Calculated properties

Crystal	Space group	Case	Theory	Remark	Specific surface energy [J/m2]
RuFeP4	P2/m	(110) surface, 7.3 Å film	PBEsol	-	1.7
NiPt2	I4/mmm	(100) surface plane, 4.1 Å film	N12	doubtful: it includes the strain energy of another functional's geometry	2.2
Ge3Nb4Ti	I4/mcm	(101) surface plane, 11.2 Å film	vdW-DF3-opt2	doubtful: it includes the strain energy of another functional's geometry	2.1
Br6IrNaRb2	P-3m1	(10-10) surface plane, 19.1 Å film	PET-OMAD-S+D3(BJ) (machine-learned potential)	-	0.2